{"compound": "AuLa3Se7Si", "space_group": "P6_3", "method": "r2SCAN+rVV10 and r2SCAN", "remark": "signs depend on the cell's orientation", "piezoelectric stress coefficient (e14) [C/m²]": -0.06, "piezoelectric stress coefficient (e15) [C/m²]": -0.23, "piezoelectric stress coefficient (e31) [C/m²]": -0.39, "piezoelectric stress coefficient (e33) [C/m²]": 0.37}